With r2SCAN+rVV10, we obtain for a neutral Si atom on C's site in adsorbate-free diamond(001)-2×1 (surface supercell of 1.01 nm²) (remark: includes a rearrangement of the surface; its electronic state is in doubt) a top-layer Si Bader charge of 1.65 e and a Bader charge of the Si atom (in the third atomic layer (under a dimer row)) of 3.05 e.